Calculated properties

| Compound | Case | Method | Remark | Energy along the normal that the reflected Cl lacks to escape [eV] | Lateral kinetic energy of the reflected Cl (as it skims along the surface) [eV] |
|---|---|---|---|---|---|
| clean (110) surface of molybdenum | one impact of a neutral 5 eV Cl atom, normal incidence, aimed 0.1 Å from the topmost Mo atom, impact parameters 0.10 Å to top-layer Mo and 1.47 Å to Mo lying 2.1 Å below the top, slab temperature 0 K | r²SCAN molecular dynamics | not checked against measurements; one trajectory, not a mean | 0.22 | 0.15 |